DFT results

fluorine substituting for oxygen in amorphous indium gallium zinc oxide (In:Ga:Zn = 2:1:3), site-averaged value by r²SCAN (remark: a learned potential made the glass; not checked against measurements; the sites that gave a value needn't be typical) => energy of reaction of ½F2 with the oxygen vacancy of charge +2 to give a filled site of charge +1 (Fermi level at the bottom of the conduction band, negative if energetically favourable) -4.33 eV
aqueous C6H22N4⁴⁺, singlet, protonated at amine N ×4; ligand, in any protonation state: triethylenetetramine by B3LYP-D4/C-PCM with 12 explicit outer waters => average number of solute–outer water hydrogen bonds with the solute as donor 8.7, average hydrogen-bond number ⟨N_HB⟩ (donor: outer waters, acceptor: solute) 0.0
amorphous oxide with a metal composition of In:Ga:Zn = 1:1:2, Zn atom (bonded to 3 O; to 4 O without the defect; 2.57 Å from the defect) at an O vacancy holding one H (charge -1; as H on metal; the missing O was bonded to 2 In and 2 Zn; nearest metals In at 1.7 Å, Zn at 1.9 Å, Zn at 2.0 Å, Zn at 2.6 Å and Zn at 3.3 Å) by HSE06 on r²SCAN geometries (remark: such values missed their lab check; a learned potential made the glass; it may ionize in a larger cell; metals trap two of the electrons, and in HSE06 such forms are almost never as stable as charge +1; includes a lasting rearrangement of the glass) => ⁶⁷Zn NQCC (C_Q) 56.5 MHz
the gas-phase dissociative electron attachment e⁻ + HfMe2 → HfMe⁻ + CH3 by ωB97M-V//ωB97X-D3(BJ) (remark: not checked against measurements; the spin-orbit correction may lower a closed shell slightly too much) => thermodynamic threshold (T = 0 K) 3.05 eV
pristine (001) facet of m-HfO2, surface Hf atom (bonded to 6 O, and to O of the adsorbate; 1.1 Å below the adsorbate-free surface's top heavy atom) beside intact adsorbed EtOH, adsorbate coverage of 0.95 per nm² by HSE06 ΔSCF on r²SCAN+rVV10 geometries (remark: its lab check passed, but had no case like this; the surface is metastable, as it has a lower form; at best metastable, as a reacted form is lower; less sure for a transition metal in a compound) => hafnium 4f7/2 core-electron binding energy shift (ΔCEBE) from the same level in the substrate 0.13 eV
CH3N* → CH3* + N* on the Si-terminated TaSi2(10-12) surface by optB88-vdW//rev-vdW-DF2 (remark: not checked against measurements; the surface itself rearranges) => Δ_rE for separately adsorbed species -0.28 eV
gas-phase dissociative electron attachment e⁻ + W(NtBu)2 → W(NtBu) + NtBu⁻ by r²SCAN-D4//ωB97X-D3(BJ) (remark: not checked against measurements) => thermodynamic threshold (T = 0 K) 5.23 eV
HfF4(100) facet, reaction Hf* + 4 F* + HNMe2(g) → Hf vacancy + HfF3(NMe2)(g) + HF(g) at a top Hf atom (originally bonded to 6 F), A = 1.52 nm² per surface cell by rev-vdW-DF2//r²SCAN+rVV10 (remark: r2SCAN+rVV10 missed its lab check on which materials etch) => overall reaction energy, normalized per atom removed 3.75 eV
(0001) surface of β-Si3N4 with OH and NH coverages of 6.0 and 6.0 nm⁻², ordered monolayer of the aminosilane C10H17NSi (O-H* + R-SiMe2(NMe2) → O-SiMe2R* + HNMe2, R = phenyl), 2 molecules/nm², 1 per cell by rev-vdW-DF2 (remark: not checked against measurements) => energy of reaction per attached molecule starting from the unfunctionalised substrate and the gas (negative if downhill) -1.14 eV, reaction energy per unit area relative to the uncoated surface and gas-phase molecules (negative = favorable) -2.3 eV/nm²
ZnTe (F-43m), interstitial Al, in the growth that favours it most, with chemical potentials relative to the elements of 0 eV for Al by r²SCAN+rVV10 with HSE06 band edges (remark: a lower state may be missing; the guest may have taken a host atom's site; not checked against measurements) => defect formation energy at the valence band maximum (q = +2) 0.66 eV, defect formation energy at the valence band maximum (q = +1) 1.23 eV, defect formation energy at mid-gap 2.39 eV
clean GaN(10-10), with one In atom in the nearest like top site that isn't bonded to the site, reaction NH3(g) → NH2* + H* (dissociative adsorption; NH2 goes to the Ga atom and H to the N atom) at two bonded surface atoms (bare Ga and bare N), 1.32 nm² cell by HSE06-D3(BJ)//r²SCAN+rVV10 (remark: not checked against measurements) => reaction energy relative to the separated reactants -2.60 eV
the aqueous conversion of [Ca(H3SiO4)(H2O)6]⁺ (pentagonal bipyramidal, singlet, ligand bound by 1 O, protonated at O ×3) to [Ca(H3SiO4)(H2O)7]⁺ (square antiprismatic, singlet, ligand bound by 1 O, protonated at O ×3), balanced by liquid water; ligand, in any protonation state: silicate by r²SCAN-D4/SMD//B3LYP-D4 with no outer waters (remark: not checked against measurements) => standard Gibbs energy change (ΔG°, 25 °C) 4.7 kJ mol⁻¹
gaseous CoH(chd)⁻, quartet, anion of: (1,3-cyclohexadiene)hydridocobalt by B2GP-PLYP-D3(BJ)//ωB97X-D3(BJ) (remark: the doublet is spin-contaminated, so the true gap may differ much; a ground state's spin is unsure) => change in electronic energy from quartet to doublet -0.34 eV
amorphous phase of Si4O5N2, one Cl2 molecule, in the ring of 8 Si, 4 N and 4 O forming one cell's limiting constriction, whose centre lies 1.91 Å from the nearest atom of the undistorted network, shortest contact 2.50 Å for Cl···O by r²SCAN on r²SCAN+rVV10 geometries (remark: not checked against measurements; a learned potential made the glass; for the intact gas, which may also react with the glass) => gas permeation barrier, taken as the maximum insertion energy along the easiest path through the glass with respect to the free gas 4.86 eV, migration energy E_m (deepest site to the peak of the lowest-barrier path across the glass) 4.51 eV
InGaZnO4 (amorphous), O atom (of a hydroxyl; neighbours Ga at 1.83 Å (which has 4 O), Zn at 1.97 Å (4 O); H at 1.003 Å; 1.0 Å from the defect) at interstitial H (charge -1; as a hydroxyl; nearest metals Zn at 2.4 Å, Ga at 2.5 Å, Ga at 2.5 Å, In at 2.7 Å and Zn at 3.2 Å) by r²SCAN (remark: not checked against measurements; a learned potential made the glass; metals trap two of the electrons, and in HSE06 such forms are almost never as stable as charge +1; includes a lasting rearrangement of the glass; without the cell's charged background, about 0.2 eV higher per unit of positive charge; with the core hole its sign may differ) => O 1s BE shift (initial state only) vs. mean O BE of the defect-free film 0.28 eV, defect-induced initial-state shift in the O 1s binding energy of the same atom -0.12 eV
pair of neutral Fe and Rb atoms in vacuum, lowest potential curve found, separated-atom asymptote set to zero by scalar-relativistic MP2 (remark: not checked against measurements; far from CCSD(T), as second order isn't enough) => E_int at R = 1.3 Å 26.10 eV, E_int at R = 1.4 Å 16.54 eV